We ran r2SCAN+rVV10 with HSE06 band edges on F-43m ZnTe(100) on I-42d CdSnP2(100), fit 3 (remark: not checked against measurements) and found that its VBO (ZnTe − CdSnP2) is 0.49 eV and its CBO (ZnTe − CdSnP2) is 1.33 eV.
We ran r2SCAN+rVV10 with HSE06 band edges on Pnma CaSc2O4(100) on Pmc21 InGaN2(010) [wurtzite (10-10)] and found that its VBO (CaSc2O4 − InGaN2) is -0.72 eV and its CBO (CaSc2O4 − InGaN2) is 2.88 eV.
We ran r2SCAN+rVV10 with HSE06 band edges on the Rh2O3(100) (Pbcn)/Y3TaO7(010) (C222_1) heterojunction and found that its VBO (Rh2O3 − Y3TaO7) is 0.31 eV and its CBO (Rh2O3 − Y3TaO7) is -2.19 eV.
When the AlGaAs2(001) (P-4m2) [zincblende (100)]/BeTe(100) (F-43m) heterojunction, lattice match 2 is calculated with DFT-HSE06 (remark: not checked against measurements), the VBO (AlGaAs2 − BeTe) is -0.40 eV and the CBO (AlGaAs2 − BeTe) is -1.02 eV.
When the RbHgF3(100) (Pm-3m)/Cs2ZrCl6(100) (Fm-3m) heterojunction is calculated with r2SCAN+rVV10 with HSE06 band edges, the VBO (RbHgF3 − Cs2ZrCl6) is 1.01 eV and the CBO (RbHgF3 − Cs2ZrCl6) is -1.69 eV.
When C2/m In2Si2O7(110) on Fm-3m CaF2(111) is calculated with r2SCAN+rVV10 with HSE06 band edges, the VBO (In2Si2O7 − CaF2) is 1.75 eV and the CBO (In2Si2O7 − CaF2) is -2.96 eV.
We ran r2SCAN+rVV10 on the InAs(100) (F-43m)/CuAlTe2(001) (I-42d) heterojunction, lattice match 2 (remark: not checked against measurements) and found that its VBO (InAs − CuAlTe2) is -0.59 eV and its CBO (InAs − CuAlTe2) is -2.12 eV.
When the InGa3N4(010) (Cm) [wurtzite (11-20)]/GaN(11-20) (P6_3mc) heterojunction is calculated with r2SCAN+rVV10 with HSE06 band edges, the VBO (InGa3N4 − GaN) is 0.27 eV and the CBO (InGa3N4 − GaN) is -0.75 eV.